Calculated properties

| Compound | Symmetry | System | Method | Remark | Result |
|---|---|---|---|---|---|
| Br4 Cs2 I2 Tc1 | I4/mmm, No. 139 | neutral Tc vacancy defect, 36-atom cell, from the pure elements | vdW-DF3-opt1 | doubtful: it includes the strain energy of another functional's geometry | formation energy 2.51 eV |
| KNa2BiBr6 | R3 | neutral K interstitial, 30-atom cell | r2SCAN meta-GGA | - | net spin moment of the cell 1 μB; largest spin moment on one atom 0.437 μB |